DFT results

When an iridium atom occupying a platinum lattice site (site 5 of 6) in Pd₄Pt₆Si₅ (C2) (1 out of 12) is calculated with HSE03, the electronic density of states near the Fermi level (within about 0.4 eV) is 0.315 states/eV per atom.
When Sc4CN (P2/m) is calculated with HISS, the electronic density of states near the Fermi level (within about 0.4 eV) is 0.495 states/eV per atom.
When an indium atom occupying a tantalum lattice site in B1 TaC (1 out of 27) is calculated with HSE06, the electronic density of states near the Fermi level (within about 0.4 eV) is 0.225 states/eV per atom.
We ran r2SCAN+D3(BJ) on a neutral vacant iridium site (site 1 of 2) in Ir₂Nb₃Ti₃ (Pmm2) (32 atoms/cell) and found that its electronic density of states near the Fermi level (within about 0.4 eV) is 0.872 states/eV per atom.